{"formula": "TaFe4In", "sg": "F-43m", "xc": "PBEsol", "electronic density of states near the Fermi level (within about 0.4 eV) [states/eV per atom]": 0.819, "spin polarisation near the Fermi level [%]": -5.23, "maximum atom-resolved spin moment [Bohr magnetons]": 1.800}
{"formula": "Al2CO", "sg": "I-42d", "xc": "LDA", "electron effective mass [m0]": 0.36}
{"formula": "FrY2F7", "sg": "Cmmm", "xc": "DD-PBE0", "computed width of the largest electronic gap close to EF [eV]": 11.27, "computed electronic gap between occupied and empty levels [eV]": 11.27}
{"formula": "Na2CdGe2S6", "sg": "Cc", "case": "Cd-site Au, substitution level 1/4", "xc": "PBEsol", "net spin magnetic moment per cell [Bohr magnetons]": 1, "maximum atom-resolved spin moment [Bohr magnetons]": 0.241}